Simulation summary

AlGa3As3Sb in Pmm2 / rSCAN (remark: doubtful: it includes the strain energy of another functional's geometry) / energy of mixing ΔE_mix (reference states: Al₄As₃Sb and Ga₄As₃Sb, both in space group Pmm2) -7.414 meV per atom